With DD-PBE0 on HSE06 geometries, we obtain for a pair made of substitutional Pt and substitutional Sn in Si (charge -1, spin 1/2, about C1 symmetry, nucleus: Si with 4 Si at 2.36 to 2.37 Å, 3.83 Å from the atom with the most spin, mean of 2 alike) (remark: sensitive to the k-mesh; rough, as it's sensitive to the k-mesh; the isotropic part lacks core polarization) an isotropic hyperfine constant a(²⁹Si) of -33.2 MHz and an A_dip(²⁹Si) (A∥ = A_iso + 2A_dip) of -3.30 MHz.
With r2SCAN on HSE06 geometries, we obtain for Be on C's site in 4H-SiC in P63mc (4H polytype, charge +3, spin 1/2, on the quasi-cubic site of C, about C1 symmetry, nucleus: Si with 3 C at 1.85 to 1.88 Å, with the most spin) (remark: the isotropic part lacks core polarization) an isotropic hyperfine constant a(²⁹Si) of -173 MHz and an A_dip(²⁹Si) (A∥ = A_iso + 2A_dip) of -27.5 MHz.
With r2SCAN on HSE06 geometries, we obtain for La on Hf's site in HfSiO4 in I41/amd (charge +1, spin 1, about C1 symmetry, nucleus: Si with 4 O at 1.60 to 1.65 Å, 1.65 Å from the atom with the most spin, mean of 2 alike) (remark: the defect's images may have set the spin's place; the isotropic part lacks core polarization) an isotropic hyperfine constant a(²⁹Si) of 12.0 MHz and an A_dip(²⁹Si) (A∥ = A_iso + 2A_dip) of -0.34 MHz.
Calculations on interstitial Ir in β-Si₃N₄ (charge -2, spin 1/2, about C3h symmetry, nucleus: Si with 4 N at 1.73 to 1.75 Å, 3.09 Å from the atom with the most spin, mean of 6 alike) with r2SCAN on HSE06 geometries (remark: this charge is never the stable one; the isotropic part lacks core polarization) yield an isotropic hyperfine constant a(²⁹Si) of 2.30 MHz and an A_dip(²⁹Si) (A∥ = A_iso + 2A_dip) of -0.35 MHz.
Calculations on a Mn-for-Si substitution in zinc-blende SiGe in F4̄3m, no. 216 (an ordered alloy, charge +1, spin 1, about Td symmetry, nucleus: Si with 4 Ge at 2.40 Å, 7.86 Å from the atom with the most spin, mean of 12 alike) with PBEsol on HSE06 geometries (remark: may be spin-contaminated; the isotropic part lacks core polarization) yield an isotropic hyperfine constant a(²⁹Si) of 0.59 MHz and an A_dip(²⁹Si) (A∥ = A_iso + 2A_dip) of 0.58 MHz.
Calculations on a pair made of a Mg-for-Si substitution and interstitial Na in α-quartz SiO₂ in P3₂21, no. 154 (charge 0, spin 1/2, about C1 symmetry, nucleus: Si with 4 O at 1.60 to 1.62 Å, 3.47 Å from the atom with the most spin) with PBEsol on HSE06 geometries (remark: the isotropic part lacks core polarization) yield an isotropic hyperfine constant a(²⁹Si) of 14.3 MHz and an A_dip(²⁹Si) (A∥ = A_iso + 2A_dip) of -0.92 MHz.
With r2SCAN on HSE06 geometries, we obtain for a Mn-for-Si substitution in Si₂N₂O in Cmc2₁, no. 36 (charge -1, spin 2, about C1 symmetry, nucleus: Si with 1 O at 1.63 Å and 3 N at 1.68 to 1.73 Å, 2.96 Å from the atom with the most spin) (remark: the isotropic part lacks core polarization) an isotropic hyperfine constant a(²⁹Si) of -5.53 MHz and an A_dip(²⁹Si) (A∥ = A_iso + 2A_dip) of -0.64 MHz.
With PBEsol on HSE06 geometries, we obtain for an Y-for-Zr substitution in zircon-type ZrSiO₄ (charge 0, spin 1/2, about C1 symmetry, nucleus: Si with 4 O at 1.61 to 1.66 Å, 2.93 Å from the atom with the most spin) (remark: the defect's images may have set the spin's place; the isotropic part lacks core polarization) an isotropic hyperfine constant a(²⁹Si) of 10.8 MHz and an A_dip(²⁹Si) (A∥ = A_iso + 2A_dip) of -0.44 MHz.